Simulation summary

With r2SCAN, we obtain for TiHgO3 [R-3c] a hole effective mass in the ab plane of 2.4 mₑ and a hole effective mass along the c axis of 3.8 mₑ.
Calculations on Al3RhV12 [Pmmm] with r2SCAN yield an EFG tensor eigenvalue V_zz for Rh of -0.27 ×10²¹ V/m² and a (V_xx − V_yy)/V_zz at the Rh site of 0.82.
Calculations on AlNiCoHf [F-43m] with r2SCAN yield an electron occupation of the 5d subshell per hafnium atom of 3.3, a band center ε_5d − E_F of occupied Hf states of -2.95 eV, an electron occupation of the 3d subshell per cobalt atom of 7.8, a band center ε_3d − E_F of occupied Co states of -2.43 eV, an electron occupation of the 3d subshell per nickel atom of 8.8 and a band center ε_3d − E_F of occupied Ni states of -2.75 eV.
With r2SCAN, we obtain for GaInIrCa [C2/m] an optical reflectivity R at 450 nm of 48 %, an optical reflectivity R at 550 nm of 50 %, an optical reflectivity R at 633 nm of 50 % and an optical reflectivity R at 650 nm of 51 %.
Calculations on In2Sc6ON [Fm-3m] with r2SCAN yield a bulk elastic modulus of 108 GPa.
With r2SCAN+rVV10, we obtain for GaZn2AgTe4 [I-42m] an electron effective mass m* of 0.11 mₑ.
With r2SCAN, we obtain for DyTl3 [Pm-3m] a shortest Dy–Tl distance of 3.34 angstrom.
Calculations on V2PtSe6 [C2/m] with HSE06 yield a calculated E_g^SOC of 0.00 eV.